First-principles data

Crystal; Space group; Case; Method; Result
Ca1 Mo2 O4; I41/amd; +3.6% uniaxial strain along [100]; HSE06 hybrid DFT; "computed smallest direct gap 1.987 eV; largest spin moment on one atom 1.796 μB; energy relative to the unstrained cell 12.43 meV/atom; uniaxial stress, positive in tension 9.150 GPa"
Cs2TeBr4I2; C2/m; -; r2SCAN meta-GGA; computed smallest direct gap 2.176 eV
Li1 S2 Y1; P4/mmm; -; HSE06 hybrid DFT; computed smallest direct gap 1.358 eV
As3 B4 Ga1 P1 Sb1; P1; -2.4% uniaxial strain along [100]; B1WC; computed smallest direct gap 2.696 eV